Calculations on LiIn4Se5 (space group R-3m) with r2SCAN yield a volumetric mass density of 5.82 g/cc, an energy relative to the most stable decomposition products of 102 meV per atom, a cohesive energy of the solid of 3.11 eV per atom and a total DOS at the Fermi energy of 0.04 per eV per atom.

With r2SCAN+U, we obtain for O3 Ti1 Tl2 (space group Pnma) a volumetric mass density of 7.18 g/cc and an energy relative to the most stable decomposition products of -46 meV per atom.

With r2SCAN, we obtain for Ca1 Ir3 Pt1 Y1 (space group R3m) a volumetric mass density of 13.88 g/cc, an energy relative to the most stable decomposition products of 25 meV per atom, a cohesive energy of the solid of 6.34 eV per atom and a total DOS at the Fermi energy of 0.62 per eV per atom.

Calculations on Pb2CrVO7F (space group P21) with r2SCAN+U yield a volumetric mass density of 5.90 g/cc and an energy relative to the most stable decomposition products of 8 meV per atom.

With r2SCAN, we obtain for Ir1 K2 O6 V1 (space group Fm-3m) a volumetric mass density of 6.13 g/cc, an energy relative to the most stable decomposition products of 146 meV per atom, a cohesive energy of the solid of 4.81 eV per atom and a total DOS at the Fermi energy of 0.31 per eV per atom.

Calculations on C2 Ir1 K2 (space group P-3m1) with r2SCAN yield a volumetric mass density of 4.01 g/cc, a cohesive energy of the solid of 4.65 eV per atom and a total DOS at the Fermi energy of 0.192 per eV per atom.

Calculations on Bi1 Cs1 Sb1 (space group C2/m) with r2SCAN+rVV10 yield a volumetric mass density of 5.81 g/cc and a cohesive energy of the solid of 2.43 eV per atom.

With r2SCAN, we obtain for Ba2 Na5 Te2 (space group P4/nmm) a volumetric mass density of 2.68 g/cc, an energy relative to the most stable decomposition products of 62 meV per atom, a cohesive energy of the solid of 2.44 eV per atom and a total DOS at the Fermi energy of 0.36 per eV per atom.

With r2SCAN+U, we obtain for infinite-layer CaCuO2 a volumetric mass density of 4.82 g/cc and an energy relative to the most stable decomposition products of 13 meV per atom.

With r2SCAN, we obtain for sodium ditungstate (space group Cmce) a volumetric mass density of 5.53 g/cc, an energy relative to the most stable decomposition products of -3 meV per atom and a cohesive energy of the solid of 5.79 eV per atom.

Calculations on TmS (space group Fm-3m) with r2SCAN yield a volumetric mass density of 8.46 g/cc and a total DOS at the Fermi energy of 0.41 per eV per atom.

Calculations on Ga2 Sn1 Te4 (space group P4/n) with r2SCAN+rVV10 yield a volumetric mass density of 5.82 g/cc and a cohesive energy of the solid of 3.11 eV per atom.

Calculations on Al2 C2 Sm1 (space group P6_3/mmc) with r2SCAN yield a volumetric mass density of 5.67 g/cc, an energy relative to the most stable decomposition products of -9 meV per atom and a total DOS at the Fermi energy of 0.16 per eV per atom.

With PBEsol, we obtain for Ga3 K1 P4 Zn1 (space group P3m1) a volumetric mass density of 3.82 g/cc and an energy relative to the most stable decomposition products of 35 meV per atom.

Calculations on TiTeSe (space group P3m1) with r2SCAN+rVV10 yield a volumetric mass density of 5.68 g/cc, an energy relative to the most stable decomposition products of -8 meV per atom, a cohesive energy of the solid of 4.45 eV per atom and a total DOS at the Fermi energy of 0.34 per eV per atom. When TiTeSe (CdI2 type, P-3m1) is measured, the density is 5.79 g/cm³ (X-ray diffraction).

Calculations on As4 Ru1 (space group P-1) with r2SCAN yield a volumetric mass density of 6.99 g/cc, an energy relative to the most stable decomposition products of 30 meV per atom and a cohesive energy of the solid of 3.80 eV per atom.